B2GP-PLYP-D3(BJ)//ωB97X-D3(BJ) predicts that the gas-phase dissociation GaMe2(iPr-amd) → GaMe2 + iPr-amd (iPr-amd: N,N'-diisopropylacetamidinato) (remark: not checked against measurements) has a bond dissociation energy (BDE) at 0 K of 4.50 eV.
r2SCAN predicts that an O atom (bonded to 1 In and 3 Zn; 3.22 Å from the defect) at an O vacancy holding one H (charge -1; as H on metal; the missing O was bonded to 1 In and 3 Zn; nearest metals In at 1.7 Å, Zn at 1.9 Å, Zn at 2.0 Å, Zn at 2.2 Å and Zn at 3.1 Å) in amorphous indium zinc oxide with an atomic In:Zn ratio of 1:3 (remark: not checked against measurements; a learned potential made the glass; it may ionize in a larger cell; metals trap two of the electrons, and in HSE06 such forms are almost never as stable as charge +1; without the cell's charged background, about 0.2 eV higher per unit of positive charge; with the core hole its sign may differ) has a ΔEB(O 1s, initial state) with respect to the pristine-film O average of -0.07 eV and an initial-state O 1s core-level shift (CLS) from the same atom's binding energy in the pristine structure of -0.02 eV.
r2SCAN gives O interstitial near the amorphous HfO₂/amorphous Al₂O₃ interface (in a-Al₂O₃ 0.1 Å from interface 2, nearest neighbours 1 Al + 2 Hf + 1 O when q = 0, 1 Al + 2 Hf when q = -2) (remark: one site in one model; not converged with the cell's size; the same calculation in HSE06 missed its lab check) an effective correlation energy U for defect charge q = -1 of -0.15 eV.
G0W0@ωB97X-D3(BJ)//ωB97X-D3(BJ) predicts that gaseous SiMe2F (name: fluorodimethylsilicon) (remark: not checked against measurements) has a negative of the energy of occupied level 13 relative to vacuum, counted from the highest, degenerate levels grouped of 15.7 eV, a negative of the energy of occupied level 14 relative to vacuum, counted from the highest, degenerate levels grouped of 17.8 eV, a negative of the energy of occupied level 15 relative to vacuum, counted from the highest, degenerate levels grouped of 22.6 eV, a negative of the energy of occupied level 16 relative to vacuum, counted from the highest, degenerate levels grouped of 23.2 eV and a negative of the energy of occupied level 17 relative to vacuum, counted from the highest, degenerate levels grouped of 36.6 eV.
HISS predicts that O-vacancy defect near the interface between GeO₂ and Ge(111) (a-GeO₂ side, 0.6 Å from interface 1, site with 2 Ge nearest neighbors) (remark: one site in one model; the same calculation in HSE06 missed its lab check) has an effective correlation energy U for defect charge q = 0 of 2.57 eV and an effective correlation energy U for defect charge q = -1 of 0.06 eV.
HSE06-D3(BJ)//r2SCAN+rVV10 gives the ligand transfer F* + SiCl(CH3)3 → Cl* + SiF(CH3)3, which hands Cl to a top Sc atom (originally bonded to 5 F) on ScF₃(100) at its fivefold site (1.62 nm² supercell) (remark: not checked against measurements) an energy of the deepest well located, relative to the separated reactants of -1.66 eV and a reaction energy from the most stable bound state found to the separated products of 1.40 eV.
RPBE ΔSCF on r2SCAN+rVV10 geometries gives a surface Co atom (bonded to 9 Co, and to 2 C and Mo of the adsorbate; 0.3 Å above the adsorbate-free surface's top heavy atom) beside intact adsorbed Mo(C6H6)2 on uncovered (0001) face of cobalt (surface coverage 1.19 nm⁻²) (remark: its lab check passed, but had no case like this; partly dissociated, with a bond stretched by over 18%; its calibration, in a metal, may not carry over; about the mean of a spin-split line) a Co 2p3/2 core-level binding energy (CLBE, Fermi-level reference, aligned to one measured peak) of 778.17 eV.
r2SCAN gives an In atom (bonded to 6 O; 3.91 Å from the defect) at interstitial H (charge -1; as a hydroxyl; nearest metals Zn at 2.2 Å, In at 2.4 Å, In at 2.6 Å, In at 2.8 Å and Ga at 3.3 Å) in a-InGaZnO (In:Ga:Zn = 2:3:1) (remark: such values missed their lab check, which had only other elements; a learned potential made the glass; metals trap two of the electrons, and in HSE06 such forms are almost never as stable as charge +1) a ¹¹⁵In quadrupole coupling C_Q (eQV_zz/h) of -156 MHz and an electric field gradient asymmetry parameter of 0.21.
harmonic transition-state theory on optB88-vdW//rev-vdW-DF2 predicts that the splitting of surface-bound AlI₃ into adsorbed AlI₂ and one iodine adatom on the aluminum-terminated (110) face of Al₃Ti precovered with 10.0 chlorine atoms per square nanometer (supercell area of 1.4 nm²) (remark: the same calculation in rev-vdW-DF2 missed its lab check on clean surfaces' barriers; the layer has a lower arrangement that the search missed; the surface itself rearranges; may include a further rebuilding of the surface; may be too fast, as any rise to the separated fragments isn't counted) has a log10 of the reactive uptake coefficient at 300 °C, excluding site blocking by the layer of -7.5.
rev-vdW-DF2//r2SCAN+rVV10 predicts that HBr/Si(111)-(2×2) (adatoms plus rest atoms) at 3.9 HBr nm⁻², from the clean surface (1.53 nm² supercell) (remark: a rebuilt layer, which a real surface needn't reach; r2SCAN+rVV10 missed its lab check on level shifts) has a ΔE_vac vs. the unmodified surface (referenced to the potential deep in the slab) of 0.33 eV.
PBEsol predicts that wurtzite AlN with In on 16.7% of the cation sites and La on 16.7% of the cation sites (stress-free, one quasi-random Al32In8La8N48 cell) (remark: not checked against measurements) has a cell length a of 3.314 Å and a lattice parameter c of 5.301 Å.
r2SCAN predicts that the hydrogen–arsenic complex (Hᵢ–As(Ga)) in gallium(III) arsenide (charge -1, C3v symmetry, local vibrational mode: the highest of 2, mainly a stretch of As-H) has a 1D anharmonic fundamental frequency along this mode of 1773 1/cm, an anharmonic first-overtone frequency of 3455 1/cm, an anharmonic fundamental frequency with H replaced by D of 1280 1/cm, a hydrogen-to-deuterium ratio of anharmonic vibrational wavenumbers of 1.385 and an anharmonic frequency shift relative to the harmonic value of -5.2 %.
r2SCAN-D4/SMD//B3LYP-D4 gives Ge–Ge bond oxidation in GeH₂(OH)-GeH₃ (a germanium cluster model) by H₂SO₅ in aqueous solution (3 extra explicit H2O, preassociated etchant at 1 mol/L, multistep oxidation) (remark: this method missed its lab check) a Gibbs energy change ΔG for forming the prereaction complex from the separated reactants at 25 °C of 1.9 kJ mol⁻¹, a Gibbs free energy of the first transition state (Ge-O bond formation) relative to the separated reactants at 25 °C of 29.7 kJ mol⁻¹, a relative free energy ΔG of the adduct IM1 at 25 °C (separated reactants taken as zero) of 19.4 kJ mol⁻¹, a free energy of the hydrogen-transfer transition state TS2 with respect to the isolated reactants at 25 °C of 15.5 kJ mol⁻¹, a Gibbs free energy of the second intermediate (adduct) relative to the separated reactants at 25 °C of 9.7 kJ mol⁻¹ and a Gibbs energy of the third transition state relative to the separated reactants (2 Ge-O bonds form, Ge-Ge breaks, O-O breaks and H transfer, 25 °C) of 59.1 kJ/mol.
HSE06-D3(BJ) on r2SCAN+rVV10 geometries predicts that an antiparallel bilayer of CdCl2 on GaSe midway between AbbA BaC and AbbA CbA stacking (sites labeled bottom to top, uppercase for anions and lowercase for cations, strained to the same lattice parameter) (remark: not checked against measurements; sensitive to the layer spacing, which this method didn't relax) has an E − E(AbbA BaC) of 15.52 meV per unit cell.
ωB97X-D3(BJ) predicts that the product complex of the gas-phase reaction CoCp2 + SiF(OSiH3)3 → CoCpF + Si(OSiH3)3(cyclo[CHCHCHCHCH]) (doublet; second reactant: a molecular model of a fluoride; surface modeled: silica) has a Si–C separation for the bond created by the reaction of 1.88 Å and a MBO of the Si–C bond that forms in the reaction of 0.96.
LAK on r2SCAN geometries gives an O atom (bonded to 2 In and 1 Zn; to 3 In and 1 Zn without the defect; 3.40 Å from the defect) at interstitial H (charge +1; as a hydroxyl; nearest metals In at 2.6 Å, In at 2.6 Å, In at 2.6 Å, Zn at 2.7 Å and Zn at 3.0 Å) in amorphous InGaZnO4 (cooled at 3 K/ps) (remark: such values missed their lab check; a learned potential made the glass; the sign means little, as η is near 1) a ¹⁷O quadrupole coupling constant (C_Q) of 2.74 MHz.
ωB97M-V/SMD//B3LYP-D4 gives the first intermediate in the aqueous cleavage of the Si-O bond of SiF3-OSiH3 (a cluster model of SiO2) by HF (6 further explicit waters, etchant at 1 mol/L, associative path; at this point: adduct) a WBI of the Si–O bond to the leaving group of 0.68, an IAO-derived charge of the silicon center of 2.04 e and an IAO partial charge of the leaving oxygen atom of -1.02 e.
rev-vdW-DF2 gives SiHI₂ adsorbed on a silicon-terminated NiSi₂(111) slab precovered with 15.6 nickel atoms per nm² (supercell area of 1.15 nm²) (remark: this method missed its lab check on clean surfaces) an energy of formation from HI(g), SiH₄(g) and H₂(g) of -3.97 eV and a weakening of adsorption relative to the clean surface (positive if weaker) of -1.50 eV.
DLPNO-CCSD(T)/CBS//B3LYP-D4 plus ωB97M-V/SMD solvation gives the oxidative attack of ClO⁻ on the Si–Si bond of the SiH(SiH₃)(OH)–SiH₃ cluster model of Si in water (3 additional explicit water molecules, 1 M etchant, single-step oxidation) (remark: this method missed its lab check; only the oxidant's O transfer was searched, and its Cl transfer may be much faster) a Gibbs energy of activation at 25 °C taken as the largest increase from the reactants or any preceding minimum of 42.7 kJ mol⁻¹ and a log₁₀(k_TST/s⁻¹) per bond (25 °C, [etchant] = 1 M) of 5.3.
RPBE//rev-vdW-DF2 gives the reaction NiCp(NO)* → Ni(NO)* + (Cp)* on Ni/Si-terminated NiSi(111) precovered with 2.6 N(CH3)2 per nm² (supercell area of 1.16 nm²) (remark: the layer rearranges into a higher form than its reference, and a lower one may exist; the path may rise further; only an estimate, as no saddle converged) an ETS − E(gas-phase reactant) of 1.82 eV.
r2SCAN+rVV10 gives one H₂ molecule on free-standing single-layer 1H-MoSe₂ with one Se atom removed from the top face (in the upper-side physisorption well) (remark: the molecule can also react with the sheet) a H–H bond length of the molecule of 0.745 Å, a maximal single-atom displacement in the host sheet of 0.00 Å and a net spin magnetisation of 0.00 μB.
HSE06 predicts that Ca on Al's site in wurtzite AlN in P63mc (charge +1, spin 1, about Cs symmetry, nucleus: Al with 4 N at 1.87 to 1.90 Å, 4.54 Å from the atom with the most spin, mean of 2 alike) (remark: the isotropic part lacks core polarization) has a ²⁷Al Fermi contact coupling A_iso of 1.51 MHz and an axial part b of the aluminum-27 hyperfine interaction (A∥ = A_iso + 2b) of 0.81 MHz.
r2SCAN gives an O vacancy near the interface of ZrO₂/SiO₂ on Si(001) (2.3 Å inside a-SiO₂, from interface 3, the second interface of SiO₂ with ZrO₂, at a 2-fold Si-coordinated site) (remark: one site in one model; shallow levels aren't counted) a stable charge q for EV ≤ EF ≤ EC of Si of 0.00 e.
r2SCAN+rVV10 gives polar orthorhombic (Pca21) Hf0.5Zr0.5O2 with Al on 6.25% of the cation sites and Ta on 6.25% of the cation sites ((001) film at 0% biaxial strain, one quasi-random Hf14Zr14Al2Ta2O64 cell, single domain, axis 1 the long one and 3 along the polarization as counted from fluorite) (remark: not checked against measurements) an elastic tensor component C44 of 88 GPa, an elastic tensor component C55 of 79 GPa and an elastic tensor component C66 of 121 GPa.